Simulation summary

second transition state in the aqueous cleavage of the Si-O bond of Si(NHSiH3)2(OH)-OSiH3 (a cluster model of silicon oxynitride) by water, 3 further explicit waters, in pure water, associative path; at this point: Si-O breaks and H transfer; B3LYP-D4/C-PCM; Si–O distance to the leaving group 1.943 angstrom; magnitude of the unstable-mode frequency 433 cm^-1
gas-phase reaction Si(CH3)3(OCH3) + HOSiH2OSiH2OH → Si(CH3)3(OSiH2OSiH2OH) + CH3OH, second reactant: a molecular model of a pair of neighbouring silanols; surface modeled: silica; ωB97X-D3(BJ); reacting Si-O bond length in reactant 1 1.66 angstrom; Mayer bond order of the first reactant's reacting silicon–oxygen bond 1.12; first reactant's Hirshfeld charge on silicon 0.43 e; length of the reacting H–O bond in the second reactant 0.97 angstrom; Mayer's bond order for the reacting hydrogen-oxygen bond in the second-listed reactant 0.93